monoclinic Zr₂TiN₂ (C2/m, No. 12) was studied in anisotropic Eliashberg theory in r2SCAN, where its T_c (anisotropic Eliashberg, r2SCAN) equals 0.3 K.

Within anisotropic Eliashberg theory in r2SCAN, monoclinic La₃Pd₇Ge₄ (C2/m, No. 12) is found to have a T_c (anisotropic Eliashberg, r2SCAN) of 0.9 K.